First-principles data

Task: estimate the HISS result for interstitial H in a non-crystalline In-Ga-Zn mixed oxide (In:Ga:Zn = 1:3:6 by moles of metal) (N = 154 atoms, sample 5, EF − E_CBM = 0, with respect to ½H2) (remark: a learned potential made the glass; not checked against measurements; includes a lasting rearrangement of the glass).
Answer: formation energy at the most stable site (charge -1, as a hydroxyl beside two trapped electrons) -0.14 eV

Task: estimate the HSE result for interstitial H in a non-crystalline In-Al-Zn mixed oxide (In:Al:Zn = 3:1:2 by moles of metal) (N = 154 atoms, sample 5, EF − E_CBM = 0, with respect to ½H2) (remark: a learned potential made the glass; not checked against measurements).
Answer: formation energy at the most stable site (charge +1) -1.01 eV, formation energy at the most stable site (charge -1, counting only the hydride at -1) 0.87 eV and formation energy at the most stable site (charge -1, as a hydroxyl beside two trapped electrons) 0.24 eV

Q: What does r²SCAN give for O vacancy in amorphous In–Ga–Zn–O with a cation ratio In:Ga:Zn of 3:1:1 (N = 168 atoms, sample 7, EF − E_CBM = 0, with respect to ½O2) (remark: a learned potential made the glass; not checked against measurements)?
A: The formation energy at the most stable site (charge +2) is 1.21 eV.

Q: What does HISS give for H at an interstitial site in amorphous In-Zn oxide (In:Zn = 1:2 at. ratio) (N = 156 atoms, sample 6, EF − E_CBM = 0, with respect to ½H2) (remark: a learned potential made the glass; not checked against measurements; includes a lasting rearrangement of the glass)?
A: The formation energy at the most stable site (charge -1, as a hydroxyl beside two trapped electrons) is 0.37 eV.

Task: estimate the HISS result for interstitial H in amorphous In-Sn-Zn oxide (In:Sn:Zn = 1:1:1) (150-atom sample no. 3, Fermi level at the conduction band minimum, against ½H2) (remark: a learned potential made the glass; not checked against measurements).
Answer: formation energy at the most stable site (charge +1) -0.99 eV and formation energy at the most stable site (charge -1, counting only the hydride at -1) 0.54 eV